First-principles data

crystal  space group  system  method  remark  result
Cs<sub>2</sub>LiAlAsP  C2/m, No. 12  wavelength: 450  HSE06 with independent particles, at long wavelengths  -  long-wave refractive index by independent particles on HSE06's bands 2.51; long-wave birefringence by independent particles on HSE06's bands 0.112
vanadyl arsenate  P4/n, No. 85  -  r2SCAN+D4  -  density 4.10 g/cm³; energy above competing phases 9 meV/atom
AlTiSbO<sub>6</sub> (100)  P4<sub>2</sub>nm, No. 102  -  DFT-r2SCAN  -  surface energy 1.28 J/m²
Sb<sub>8</sub>Te (01-13)  P-3m1, No. 164  -  r2SCAN+D4  -  surface energy 0.38 J/m²
calcite-type gallium orthoborate  R-3c, No. 167  -  DFT-r2SCAN  -  energy of formation -2.33 eV per atom
Cr<sub>8</sub>PaSn<sub>8</sub>As<sub>7</sub>O<sub>48</sub>  Cmm2, No. 35  -  r2SCAN+U  -  shear modulus 114 GPa; Young's modulus 290 GPa
Zn<sub>10</sub>Pt<sub>3</sub>O<sub>16</sub>  Pmmm, No. 47  -  DFT-HSE06  -  calculated band gap 2.87 eV
PbMg24Zn7O32  Pm-3m  -  DFT-r2SCAN  -  density 4.69 g/cm³; energy above competing phases 76 meV/atom; cohesive energy 4.82 eV/atom
Cs<sub>2</sub>Sc<sub>6</sub>S<sub>9</sub>  P-62m, No. 189  nonmagnetic calculation  r2SCAN+rVV10  -  energy of formation -2.10 eV per atom
Mg<sub>5</sub>Te<sub>4</sub>Se  R-3m, No. 166  -  HSE06+D3  -  net moment 0.00 μB per atom
Sc<sub>4</sub>Zr<sub>15</sub>N<sub>20</sub> (0001)  R-3m, No. 166  -  DFT-r2SCAN  -  work function 7.31 eV
Ca3IrIn5  P-62m  -  DFT-r2SCAN  -  energy of formation -0.54 eV per atom
Bi<sub>3</sub>Ga<sub>5</sub>O<sub>12</sub>  Ia-3d, No. 230  -  DFT-r2SCAN  -  shear modulus 72 GPa; Young's modulus 188 GPa
Cs<sub>4</sub>SrHgF<sub>8</sub>  P4/mbm, No. 127  -  DFT-r2SCAN  -  density 4.98 g/cm³; energy above competing phases 11 meV/atom; cohesive energy 3.78 eV/atom
monoclinic Gd<sub>4</sub>Al<sub>2</sub>O<sub>9</sub>  -  -  DFT-r2SCAN  the magnetic order is undecided  net moment 0.00 μB per atom
Ir<sub>4</sub>Si<sub>3</sub>As<sub>2</sub>Te<sub>3</sub>  P1, No. 1  -  r2SCAN+rVV10  -  bulk modulus 154 GPa